DFT results

Mn2FePd9 (P-3m1) (on the lattice of Mn2FeNi9) was studied in rVV10, where its net moment equals 1.0 μB per atom.

Li2InGa4 (C2/m) was studied in DFT-PBEsol, where its density of states within about 0.2 eV of the Fermi level equals 0.367 states/eV per atom.

Within DFT-HSE06, Cs2NaSbO4 (I-4) is found to have a computed band gap of 4.5 eV.

Within DFT-r2SCAN, In2Tl2Al3As7 (R3m, #160) is found to have an energy of formation of -0.3 eV per atom.